Computed values

Within DFT-r2SCAN, BaSnV2O8 in P-3, No. 147 (T = 300 K) is found to have an anharmonic phonon linewidth as a percentage of phonon frequency (weighted by heat capacity) of 5.5. Ba3La2(CO3)5F2 in C2/m, No. 12 (T = 300 K) was studied in DFT-r2SCAN, where its anharmonic phonon linewidth as a percentage of phonon frequency (weighted by heat capacity) equals 4.4. Rb2CuV2O4(PO4)2 in P2_1/c, No. 14 (T = 300 K) was studied in DFT-r2SCAN, where its anharmonic phonon linewidth as a percentage of phonon frequency (weighted by heat capacity) equals 3.2. Within r²SCAN+U, MnH2P2O7 in C2/c, No. 15 (T = 600 K) is found to have an anharmonic phonon linewidth as a percentage of phonon frequency (weighted by heat capacity) of 5.6.